Q: What does r2SCAN on r2SCAN+rVV10 geometries give for the reaction Si-N + CH3OH → Si-OCH3 + H-N of one molecule with one Si-N bond in vitreous Si₂N₂O (typical-bond average, N = 3) (remark: barely checked against measurements; a learned potential made the glass; probably about 0.2 eV too low, to judge by coupled cluster on molecules; at some sites the attacked bond doesn't fully break)?
A: The energy of the activated complex relative to the free gas and the bare glass is 3.63 eV.

Q: What does HSE06 give for Er_{Li} in ferroelectric LiNbO₃ (space group #161)?
A: The free-to-bound emission linewidth at 300 K (hole capture in charge state +1) is 0.44 eV.

Q: What does r2SCAN+rVV10 give for the etch step (*O)2Si(OH)2 + H2O(g) → (*O)Si(OH)3 + *OH (H2O breaking the Si-O back bond, with a neighbouring group of the surface as the proton's relay; once the site has reacted with 1 H2O) on a-SiO₂ slab carrying 1.4 free OH per nm² of surface (scission of the 1.63 Å bond at the Si with starting Si-O bonds of 1.61, 1.63, 1.63 and 1.64 Å, in-plane cell area 1.45 nm²) (remark: this method missed its lab check on barriers; a higher saddle may lie on the way; one patch of a glass that a learned potential made; one site of one small amorphous model; other bonds change too; the saddle covers only a later part of the step; the surface is metastable, as it has a lower form)?
A: The intrinsic activation barrier (referenced to the adsorbed reactants) is 2.15 eV and the ETS (relative to separated reactants) is 1.44 eV.

Q: What does r2SCAN+rVV10 give for the reaction Si-H + HCl → Si-Cl + H2 of one molecule with one Si-H bond in amorphous Si₅₂N₅₆H₁₆ (a model of Si-rich SiN:H at 13 at.% H concentration) (at one 1.48 Å bond picked as typical, with the attacked Si bonded to 1 H, 2 N and 1 Si, and the leaving H to 1 Si, before the molecule comes) (remark: the glass is a bond-switching model)?
A: The Bader charge on Si at the site of attack is 2.14 e and the Bader charge of the leaving hydrogen is -0.65 e.

Q: What does HISS give for a vacancy of Si in ZrSiO4 (space group I41/amd) (net spin 2 μB at charge 0 and 1 μB at charge -1) (remark: the same atoms are lower as another defect; such values missed their lab check)?
A: The E(q = 0, Req of q = -1) − E(q = 0, Req of q = 0) is 1.52 eV, the mean number of phonons emitted (Huang–Rhys factor) on relaxing in charge state 0 from the charge -1 geometry is 38, the ħω_eff, charge state q = 0, along the 0/-1 configuration coordinate is 35 meV, the E(q = -1, Req of q = 0) − E(q = -1, Req of q = -1) is 1.75 eV, the mean number of phonons emitted (Huang–Rhys factor) on relaxing in charge state -1 from the charge 0 geometry is 36 and the ħω_eff, charge state q = -1, along the 0/-1 configuration coordinate is 44 meV.

Task: estimate the HSE06 result for the V_{P}–Te_{P} center in GaP (charge +1, spin 1/2, about C1 symmetry, nucleus: P with 4 Ga at 2.35 to 2.36 Å, 5.91 Å from the atom with the most spin) (remark: this charge is never the stable one; the isotropic part lacks core polarization).
Answer: isotropic ³¹P hyperfine coupling constant 93.7 MHz and dipolar ³¹P hyperfine coupling T (A∥ = A_iso + 2T) 9.96 MHz

Task: estimate the r2SCAN result for the 13 O atoms (those within 4 Å of the defect) at an O vacancy (charge 0; the missing O was bonded to 2 In and 2 Ga; nearest metals In at 1.8 Å, Ga at 2.1 Å, Ga at 2.1 Å, In at 2.6 Å and Ga at 3.3 Å) in amorphous In-Ga-O with In:Ga = 1:2 (remark: not checked against measurements; a learned potential made the glass).
Answer: mean initial-state O 1s core-level shift (CLS) in binding energy vs. the same atoms without the defect 0.16 eV

Task: estimate the RPBE on rescaled r2SCAN geometries result for an extra Ar atom in amorphous Ta2N (in one cell, at the highest saddle of the easiest endless path, with nearby atoms Ta 2.42, Ta 2.44, Ta 2.51, N 2.58, N 2.59, N 2.61, Ta 2.72, Ta 3.01, Ta 3.01 Å away, without zero-point energy) (remark: not checked against measurements; a most stable site has a host atom moved to another place, and a lower one may have been missed; for H in metallic glasses such barriers are mostly above the measured ones; a learned potential made the glass).
Answer: activation energy of the diffusion coefficient 4.47 eV

Task: estimate the r2SCAN+rVV10 result for an m-HfO₂ (1̄01) slab in vacuum (P21/c, 8 cation layers) (double-sided NH₃ adsorption, 3 per side per 35 Å² cell) (remark: not checked against measurements; some molecules are loosely bound and turn easily; sensitive to the arrangement of H; the k-mesh can miss a band edge).
Answer: electron affinity measured from the bulk EC to the mean of the two surface vacuum levels 0.17 eV

Task: estimate the RPBE on r2SCAN geometries result for V substituting for Ir in amorphous Ir₄₅Ta₅₅ (site average) (remark: not checked against measurements; a learned potential made the glass; only 2 sites gave a value; sites were chosen for an easy hop of the host's atom).
Answer: binding energy of the solute–V_Ir pair at neighbouring sites (positive = bound) -0.35 eV

Task: estimate the PBEsol ΔSCF on r2SCAN+rVV10 geometries result for a Nb atom (in Cl2Nb; bonded to 2 Cl, and to 4 W of the surface) of reacted NbCl5 (split into Cl2Nb (on W) and 3 × Cl (on W)) on bare W(110) surface (θ = 0.88 nm⁻²) (remark: its lab check passed, but had no case like this; its calibration, in a metal, may not carry over; other products may be lower; less sure for a transition metal in a compound).
Answer: BE(Nb 3d5/2) relative to the Fermi edge with single-line experimental calibration 203.24 eV

Task: estimate the PBEsol ΔSCF on r2SCAN+rVV10 geometries result for an Al atom (in CH2AlCl; bonded to C and Cl, and to C of the surface) of reacted AlMe2Cl (split into CH2AlCl (on C), CH3 (on C) and H (on C)) on bare diamond(100), with symmetric dimers (2×1) (coverage 0.99 per nm²) (remark: its lab check passed, but had no case like this; its calibration, in a metal, may not carry over; other products may be lower).
Answer: Al 2p3/2 BE (vs. E_vac of the adsorbate-free surface, one-point calibration to experiment) 79.65 eV

Q: What does PBE0-D3(BJ) on r2SCAN+rVV10 geometries give for the reaction Si-N + HBr → Si-Br + H-N of one molecule with one Si-N bond in amorphous SiOCN with 11% H (modelled as Si40O40N18C10H14) (mean over 3 typical bonds) (remark: barely checked against measurements; the glass is a bond-switching model; probably about 0.2 eV too low, to judge by coupled cluster on molecules; many such bonds gave no path; at some sites the attacked bond doesn't fully break)?
A: The energy of the activated complex relative to the free gas and the bare glass is 1.61 eV and the barrier to reaction from the molecule's energetically most favourable state beside the bond is 2.16 eV.

Task: estimate the TASK on r2SCAN+rVV10 geometries result for the TiN/Al₀.₆₇Sc₀.₃₃N/TiN stack in short circuit ((0001)-oriented wurtzite film, Ti-terminated (111) electrodes) (8 cation planes thick, ordered alloy with zigzag chains of the rarer cation, rock-salt TiN strained to fit the film, single domain, with 1/3 F added for each outermost cation at its top interface, polarized toward the top interface) (remark: not checked against measurements; the electrode is strained by up to 5.6%).
Answer: electric field across the film thickness (negative when opposing the polarisation) 4.5 MV/cm

Q: What does harmonic transition-state theory on optB88-vdW//rev-vdW-DF2 give for splitting of chemisorbed CH₂CNH into adsorbed CH₂CN and a hydrogen adatom on Al-terminated NiAl(100) (remark: the same calculation in rev-vdW-DF2 missed its lab check on barriers)?
A: The log₁₀ of the forward rate constant kf (s⁻¹) at 200 °C is 1.0, the log₁₀ of the forward rate constant kf (s⁻¹) at 300 °C is 3.1, the log₁₀ of the forward rate constant kf (s⁻¹) at 400 °C is 4.7, the log10 kb (s⁻¹ per site, unit coverages) at 300 °C is -0.9 and the log10 γ at 300 °C, γ = reaction probability per gas-surface collision is 0.0.

Q: What does rev-vdW-DF2 give for Sb in place of one Ti atom 2.8 Å below the Si/Ti-terminated C54-TiSi2(131) surface (axes a < b < c, Sb relaxes off the site) (remark: this method missed its lab check on pure metals; a host atom moved far off its site)?
A: The substitution energy of Sb for Ti (Sb referenced to gas-phase SbH₃ minus 3/2 H₂, Ti to solid Ti) is 2.98 eV and the segregation energy relative to the equivalent site 4.6 Å below the surface (negative if this site is favored) is -0.10 eV.